First-principles data

crystal & case & functional & remark & result \\
\hline
F on O's site in amorphous Ga-Zn oxide (Ga:Zn = 1:2) & at an O site originally bonded to Ga at 1.82 Å, Zn at 1.92 Å, Zn at 1.99 Å, Fermi level at the conduction band minimum, against ½F2 and ½O2 & HISS & a learned potential made the glass; not checked against measurements; one site in one model & defect formation energy E^f[X^q] for q = +1 -0.24 eV \\
monoclinic P21/c ZrO$_2$ with 3.12% cation-site Mg doping and 1.56% of O sites vacant for charge compensation & film constrained in plane to the (001) net of the polar phase, biaxially strained by +3%, own lowest-energy orientation, alloy modeled by one Zr$_{31}$MgO$_{63}$ SQS & r2SCAN+rVV10 & not checked against measurements & energy relative to the polar o-phase (Pca2_1) film -94.5 meV per formula unit \\
isolated Cu adatom on Ru(0001) whose top layer contains Pd at a fraction of 1/4 & - & transition-state theory on PBEsol with r2SCAN+rVV10's prefactor & not checked against measurements; the added element's arrangement is assumed & rate constant k$_{hop}$(25 °C) per path, easiest direction 7.3e+06 s⁻¹; rate constant k$_{hop}$(100 °C) per path, easiest direction 9.1e+07 s⁻¹; rate constant k$_{hop}$(250 °C) per path, easiest direction 1.6e+09 s⁻¹; rate constant k$_{hop}$(400 °C) per path, easiest direction 7.9e+09 s⁻¹ \\
dimerized Si(100) (2×1) fully covered by OH/H pairs, one per dimer, with the OH groups in line along one side of the row & Al atom (bonded to 3 C, and to O of the surface) of intact adsorbed AlMe3, adsorbate coverage of 0.85 per nm² & r2SCAN+rVV10 & at best metastable, as a reacted form is lower & shortest Al–C bond length 1.97 Å; largest bond length d(Al–C) 1.99 Å; length of the Al-O bond to the substrate 1.95 Å; Δz above the uppermost heavy atom of the adsorbate-free surface 1.5 Å \\